Computed values

Q: What does r²SCAN (VASP) give for He interstitial at the (111) coherent twin boundary in BP [#216] (rotation twin, q = 0)?
A: The Bader charge of He at the lowest-energy site in the fault is -0.1 e, the minimum He–B separation for the most stable site within the fault is 2.124 Å, the Q_Bader(He), far from the fault is -0.1 e, the shortest He–B bond length far from the fault is 2.006 Å and the ΔV_rel at a site remote from the fault plane is 4.9 Å^3.